DFT results

## tetragonal BaLiN in P4₂/mmc, no. 131
PBEsol results
formation energy: -0.46 eV per atom